First-principles data

Hg5Cd11P32 [P1]
functional: r²SCAN+rVV10
magnetic moment: 0.00 μB/atom

CaMg4Te5 [R-3m]
functional: r²SCAN+rVV10
magnetic moment: 0.00 μB/atom

NiGeTeO6 [P312]
functional: r²SCAN+U
magnetic moment: 0.00 μB/atom

ordered Mg0.5Cd0.5PS3 [C2]
functional: r²SCAN+rVV10
magnetic moment: 0.00 μB/atom

Ag2SeO4 [Fddd]
functional: DFT-HSE06
magnetic moment: 0.00 μB/atom

Cu7ScAl6O14 [R-3]
functional: HSEsol
magnetic moment: 0.00 μB/atom

AlPaBr4Cl3F [P1]
functional: DFT-r2SCAN
magnetic moment: 0.00 μB/atom

Ca7Pt3 [P6_3mc]
functional: DFT (LDA)
magnetic moment: 0.00 μB/atom

Pd2ScTe4 [P-3m1]
functional: r²SCAN+rVV10
magnetic moment: 0.00 μB/atom

BaSc2OsGe [P4/nmm]
functional: DFT-r2SCAN
magnetic moment: 0.00 μB/atom

Pt5Cu2Si [Pbam]
functional: DFT-r2SCAN
magnetic moment: 0.00 μB/atom

BaRuIrAs2 [I-4m2]
functional: DFT-r2SCAN
magnetic moment: 0.00 μB/atom